Computed values

## Cl on O's site in amorphous Ga-Zn oxide (Ga:Zn = 1:2), Fermi level at the conduction band minimum, against ½Cl2 and ½O2
HSE06 (relaxed in HSE06) results
remark: a learned potential made the glass; not checked against measurements; some of its traps are shallow in r2SCAN, and may ionise in a larger cell
standard deviation of the formation energy over sites, charge state -1: 0.58 eV